First-principles data

We ran DFT-r2SCAN on FePt<sub>2</sub>Ni (P4/mmm, tetragonal) (+3% biaxial strain in (110), no Poisson relaxation) and found that its density of states within about 0.2 eV of the Fermi level is 0.583 states/eV per atom, its spin polarisation near the Fermi level is -47.49 % and its largest spin moment on one atom is 3.519 μB.
When Ti<sub>3</sub>Co<sub>3</sub>Ge<sub>2</sub>Si (P-6, hexagonal) (+2.4% axial strain in the [1-100] direction) is calculated with DFT-r2SCAN, the density of states within about 0.2 eV of the Fermi level is 0.743 states/eV per atom, the energy relative to the unstrained cell is 5.169 meV/atom and the uniaxial stress, positive in tension is 5.118 GPa.
We ran AM05 on GaAlNAs (P3m1, trigonal) and found that its density of states within about 0.2 eV of the Fermi level is 0.104 states/eV per atom.
When a 2D sheet of HfVSe<sub>2</sub>Te<sub>2</sub> is calculated with DFT-PBEsol, the density of states within about 0.2 eV of the Fermi level is 0.521 states/eV per atom, the spin polarisation near the Fermi level is 62.86 % and the largest spin moment on one atom is 1.375 μB.
When LiPd (R-3m, rhombohedral) is calculated with DFT-PBE, the density of states within about 0.2 eV of the Fermi level is 0.338 states/eV per atom and the mean Fermi velocity is 7.329 10⁵ m/s.
When Ge4SiC3 (P3m1) (at 1.5 GPa) is calculated with DFT-PBE, the density of states within about 0.2 eV of the Fermi level is 0.316 states/eV per atom.
We ran DFT-PBE on tin triphosphide (R-3m, rhombohedral) and found that its density of states within about 0.2 eV of the Fermi level is 0.235 states/eV per atom.
When ZnIn<sub>5</sub> (R32, rhombohedral) (biaxially strained by +1% in the (0001) plane) is calculated with DFT-PBE, the density of states within about 0.2 eV of the Fermi level is 0.462 states/eV per atom.
We ran optB86b-vdW on InB<sub>3</sub>N<sub>4</sub> (Imm2, orthorhombic) (pressure: 3 GPa) and found that its density of states within about 0.2 eV of the Fermi level is 0.089 states/eV per atom.
When tantalum diboride (P6/mmm, hexagonal) (at the lattice parameters of VB<sub>2</sub>) is calculated with DFT (LDA), the density of states within about 0.2 eV of the Fermi level is 0.221 states/eV per atom and the mean Fermi velocity is 11.56 10⁵ m/s.
When Zr<sub>2</sub>InS<sub>3</sub> (P-3m1, trigonal) is calculated with PBE+SOC, the density of states within about 0.2 eV of the Fermi level is 0.479 states/eV per atom.
We ran DFT-PBE on CoNiGeSi (P21) (+3% biaxial strain in the (010) plane) and found that its density of states within about 0.2 eV of the Fermi level is 0.477 states/eV per atom.
When Hf3NbC2N2 (Cm) (-1.5% uniaxial strain along [001]) is calculated with DFT-PBE, the density of states within about 0.2 eV of the Fermi level is 0.299 states/eV per atom, the energy relative to the unstrained cell is 3.547 meV/atom and the uniaxial stress, positive in tension is -6.353 GPa.
When LuNbSe<sub>4</sub> (P-6m2, hexagonal) (biaxially strained by -1% in the (0001) plane) is calculated with PBE+rVV10L, the density of states within about 0.2 eV of the Fermi level is 1.013 states/eV per atom.
We ran DFT-PBEsol on a 2D sheet of CoOCl (remark: doubtful) and found that its density of states within about 0.2 eV of the Fermi level is 0.186 states/eV per atom.
We ran TPSS on A15 Cr<sub>3</sub>Pt (Pm-3n, cubic) (initial space group Pm-3n) and found that its density of states within about 0.2 eV of the Fermi level is 1.466 states/eV per atom.